[r2SCAN] CuGaSiSe4 [I-4] (remark: signs depend on the cell's orientation): Pockels coefficient (r41) = -3.28 pm/V, Pockels coefficient (r63) = -2.99 pm/V, Pockels coefficient (r51) = -2.08 pm/V, Pockels coefficient (r13) = -2.04 pm/V